Calculated properties

formula; system; theory; remark; BE(N 1s) relative to E_vac of the surface prior to adsorption (single-line experimental calibration) [eV]; N 1s core-level shift with respect to the substrate line [eV]; N 1s XPS shift due to initial-state effects, measured from the substrate's own peak [eV]; final-state component of the N 1s CLS (referenced to the substrate line) [eV]
bare (0001)-oriented β-Si3N4 surface; "surface N atom (bonded to H and 2 Si; 0.3 Å below the adsorbate-free surface's top heavy atom) beside reacted CH4 (split into CH3 (on Si) and H (on N)), coverage 0.67 per nm²"; r2SCAN ΔSCF on r2SCAN+rVV10 geometries; "its lab check passed, but had no case like this; the surface is metastable, as it has a lower form; other products may be lower"; 404.31; 1.67; 1.36; 0.31